Calculated properties

[r2SCAN meta-GGA] Ta2W3TiC6 (P4mm, no. 99), germanium atom occupying a carbon lattice site (Ge_C) (next to 4 Ta and 2 W), substituted fraction x = 1/24: ΔE_sub = 4.49 eV
[MS-B86bl] Ca4MgIn3 (R-3m, no. 166), tin atom occupying a magnesium lattice site (Sn_Mg), substituted fraction x = 1/4 (remark: doubtful: it includes the strain energy of another functional's geometry): ΔE_sub = -0.92 eV
[MS0] titanium monosulfide (TiS) (P-6m2, no. 187), iodine atom occupying a sulfur lattice site (I_S), substituted fraction x = 1/27 (remark: doubtful: it includes the strain energy of another functional's geometry): ΔE_sub = 3.80 eV
[HSE06 hybrid DFT] PtNi3Ge2 (P4mm, no. 99), lead atom occupying a germanium lattice site (Pb_Ge) (next to 5 Ni and 4 Pt), substituted fraction x = 1/8 (remark: doubtful: it includes the strain energy of another functional's geometry): ΔE_sub = 1.94 eV
[r²SCAN+SOC] MgRhZn (I4mm, no. 107), cadmium atom occupying a magnesium lattice site (Cd_Mg), substituted fraction x = 1/9: ΔE_sub = 0.46 eV
[r2SCAN meta-GGA] LiBa2CuP2 (P-6m2, no. 187), zinc atom occupying a lithium lattice site (Zn_Li), substituted fraction x = 1/4: ΔE_sub = 0.64 eV
[PET-OMat-S (machine-learned potential)] V2Te (P4/nmm, no. 129), phosphorus atom occupying a tellurium lattice site (P_Te), substituted fraction x = 1/8 (remark: doubtful: it includes the strain energy of another functional's geometry): ΔE_sub = -0.81 eV
[DFT (PBEsol)] ZrNb3CN3 (P3m1, no. 156), oxygen atom occupying a nitrogen lattice site (O_N) (site 1 of 3), substituted fraction x = 1/12: ΔE_sub = -1.16 eV
[r2SCAN meta-GGA] Y2Sc6O (Fm-3m), Ti substituting for Y, 1 in 8: ΔE_sub = 0.16 eV
[MACE-MPA-0 (machine-learned potential)] CoCuIn2 (P6/mmm, no. 191), cadmium atom occupying an indium lattice site (Cd_In) (next to 6 Cu), substituted fraction x = 1/18: ΔE_sub = 0.06 eV
[DFT (PBEsol)] Tl2TiFCl4 (P4/mmm, no. 123), bromine atom occupying a chlorine lattice site (Br_Cl), substituted fraction x = 1/16: ΔE_sub = 0.32 eV
[PET-MAD-S 1.6 (machine-learned potential)] Y2GeCl2, S substituting for Cl in a sheet, 1 in 14: ΔE_sub = 0.77 eV
[OFR2] Si5C (Cmc2_1, no. 36), nitrogen atom occupying a carbon lattice site (N_C), substituted fraction x = 1/6 (remark: doubtful: it includes the strain energy of another functional's geometry): ΔE_sub = -1.21 eV
[HSE06 hybrid DFT] Ba3Ru2NiO9 (P-3m1, no. 164), iron atom occupying a ruthenium lattice site (Fe_Ru), substituted fraction x = 1/4 (remark: not the ground state; doubtful: the cell isn't fully relaxed): ΔE_sub = 0.77 eV
[DFT (PBEsol)] In3S4 (I41/amd), Cr substituting for In (6-fold site), 1 in 12: ΔE_sub = -0.61 eV
[r2SCAN meta-GGA] tin(II) oxalate (SnC2O4) (C2/c, no. 15), phosphorus atom occupying a carbon lattice site (P_C), substituted fraction x = 1/12 (remark: doubtful: it includes the strain energy of another functional's geometry): ΔE_sub = 0.03 eV